Within LDA, TiPt3 [Pmmn, no. 59] (remark: doubtful: it includes the strain energy of another functional's geometry) is found to have a heat of formation of -0.85 eV atom⁻¹.

Within GGA-PBEsol, Al5NAs2Sb2 [R3m, no. 160] is found to have a mean atomic volume of 22.6 Å³ per atom.

Within HSE06+D3, carbon subsulfide (C3S2) [Cmce, no. 64] is found to have a calculated minimum direct band gap of 2.911 eV.

Within LDA, Cs2InCrI6 [Fm-3m, no. 225] (remark: not the ground state) is found to have a mean atomic volume of 38.5 Å³ per atom.

Within LDA, RbLi2BrCl2 [Immm, no. 71] (-1.6% uniaxial strain along [010]) (remark: doubtful) is found to have an orientationally averaged effective hole mass (harmonic average) of 0.995 m0.

Within rev-vdW-DF2, GeSb4STe6 [P-3m1] is found to have a heat of formation of -0.16 eV atom⁻¹.

Within PBEsol+SOC, ScCoF6 [R-3, no. 148] is found to have a largest on-site spin moment of 3.110 μB and a largest single-atom μ_orb (magnitude) of 0.258 μB.

Within HISS, KAgMnCl6 [P312, no. 149] is found to have a magnetic moment of 0.33 μB/atom.

Within MACE-MPA-0 (machine-learned potential), Zn2Ge2As3P [C2, no. 5] is found to have a heat of formation of -0.18 eV atom⁻¹.

Within MACE-MPA-0 (machine-learned potential), In2PbFeCl6 [R-3] is found to have a heat of formation of -0.98 eV atom⁻¹.

Within GGA-PBEsol, tin(II) telluride (SnTe) [P6_3/mmc, no. 194] is found to have a Debye temperature Θ_D from the average sound velocity of 186.5 K. In the lab, SnTe (rock salt, Fm-3m) shows a Debye temperature of 150 K (300 K).

HfZrVS6 [P312, no. 149] was studied in LDA (remark: doubtful: it includes the strain energy of another functional's geometry), where its heat of formation equals -1.40 eV atom⁻¹.